First-principles data

the reaction Ni(Cp)* → Ni* + (Cp)* on Ni/Si-terminated NiSi(111); RPBE//rev-vdW-DF2 (remark: this method puts whole depositions too far uphill); reaction energy with each species adsorbed separately -0.02 eV
clean (001)-oriented C54 TiSi$_2$ surface, S atom (bonded to 2 H, and to Ti of the surface) of intact adsorbed H2S, at a coverage of 0.64/nm²; r²SCAN+rVV10 (remark: the thin slab distorts; the surface is metastable, as it has a lower form; at best metastable, as a reacted form is lower); bond distance R(S–H) 1.35 Å; d(S–Ti_surf) 2.61 Å; perpendicular height above the outermost heavy atom of the adsorbate-free substrate 2.6 Å
Cu (Fm-3m, no. 225), pair of substitutional silver (replacing copper) and interstitial nitrogen atoms, 3.06 Å pair in a 108-site cell, 3 host atoms common to both first shells, N–Cu coordination number 6; r²SCAN; minimum N-Cu distance 1.92 Å
a-In-Zn-O (cation ratio In:Zn = 5:1), In atom (bonded to 6 O at 2.14 to 2.43 Å), quenched structure 1, no defects; HSE06 on r²SCAN geometries (remark: such values missed their lab check, which had only other elements; a learned potential made the glass); C_Q (e²qQ/h) of ¹¹⁵In -206 MHz